Compound	Case	Functional	Bilayer binding energy [J m-2]
SnS2	sheet, two layers, turned 180°, S over S	r²SCAN+D3(BJ)	0.162